Computed values

compound, system, theory, remark, Bader charge of the reacting Zn atom in the activated complex [e], Bader charge of the reacting O atom in the activated complex [e], Bader charge of the reacting Ti atom in the activated complex [e], Bader charge of the reacting F atom in the activated complex [e]
clean (101̄0)-oriented slab of wurtzite ZnO, "ligand transfer O* + TiF4 → O-TiF3* + F*, which hands F to a top Zn atom (originally bonded to 3 O), 1.34 nm² cell", r²SCAN+rVV10, the saddle may be that of another motion, 1.33, -1.27, 2.37, -0.76